Calculated properties

Crystal; Symmetry; System; Functional; Work function [eV]
InVTiC; P6_3mc; (11-20) slab, 6.1-Å-thick slab; DFT-HSE06; 3.60